Calculated properties

Mg4HfAg5 (P4/mmm), (101) surface, 9.4 Å film | DFT-PBEsol | surface formation energy 1.3 J m-2
MgCd2Te3 (Cc) | DFT-HSE06 | separation of the closest pair of atoms 2.797 Å
rutile molybdenum(IV) oxide(101) surface, 10.4 Å film | DFT-PBEsol | average DOS within approximately ±0.2 eV of the Fermi level 0.598 states/eV per atom | spin polarization ratio near the Fermi energy 16.08 %
monoclinic Nb2RuTe4 (C2/m) | GAM | average DOS within approximately ±0.2 eV of the Fermi level 0.521 states/eV per atom